Within HSE06 ΔSCF on r²SCAN+rVV10 geometries, a C atom (in a molecule with no bond to the surface; bonded to 3 C and Ir) of intact adsorbed (1,5-cyclooctadiene)(ethylcyclopentadienyl)iridium on SiO2(101) (α-cristobalite, single SiOH: 4.9 nm⁻²) (adsorption density 0.61 nm⁻²) (remark: its lab check passed, but had no case like this) is found to have a core-level C 1s binding energy (from the vacuum level of the adsorbate-free surface, calibrated to one measured line) of 290.50 eV.
Within PBEsol ΔSCF on r²SCAN+rVV10 geometries, a C atom (bonded to 2 O and C, and to O of the surface) of intact adsorbed CF3COOH on bare monoclinic HfO2(-111) (coverage 0.76 per nm²) (remark: its lab check passed, but had no case like this; at best metastable, as a reacted form is lower; a bond of the surface opens) is found to have a core-level C 1s binding energy (from the vacuum level of the adsorbate-free surface, calibrated to one measured line) of 294.69 eV.